Computed values

Q: What does r2SCAN+rVV10 give for a wurtzite GaN (0001) slab model (space group P63mc, 6 cation layers, no substrate) (2×2 surface unit cell, area 35 Å², 4 Cl⁻ added to the positively charged face and an equal number of H⁺ to the negatively charged face) (remark: not checked against measurements; the relaxation didn't fully converge)?
A: The mean bond length of Cl coordinated to 1 cation, polarization-positive surface is 2.15 Å, the average Bader charge of Cl with 1 cation neighbour(s) at the positive polar face is -0.46 e, the mean bond distance from N to its 4 nearest-neighbor cations at the surface the polarization points toward is 1.95 Å and the mean Bader charge q<sub>B</sub> of μ_4-N at the surface on the positive side of the polarization is -1.60 e.

Q: What does r2SCAN+rVV10 give for an unsupported 8-cation-layer HfO<sub>2</sub> (112) slab cleaved from the tetragonal P42/nmc phase (orientation given for a 3.6 × 3.6 × 5.2 Å bulk cell, each surface carrying 3 adsorbed HCl per 36 Å²) (remark: not checked against measurements; it may have no barrier to the lower form; sensitive to the arrangement of H; only metastable)?
A: The mean bond length of Cl bound to 1 cation (at the face with the lower vacuum level) is 2.50 Å, the mean Bader charge of Cl bound to 1 cation (at the face with the lower vacuum level) is -0.66 e, the ⟨d<sub>M</sub>–Cl⟩ for μ_2-Cl at the lower-E<sub>vac</sub> surface is 2.63 Å, the average Bader charge of 2-fold cation-coordinated chlorine at the lower-vacuum-level surface is -0.69 e, the ⟨d<sub>M</sub>–O⟩ for μ_3-O at the lower-E<sub>vac</sub> surface is 2.08 Å and the average Bader charge of 3-fold cation-coordinated oxygen at the lower-vacuum-level surface is -1.29 e.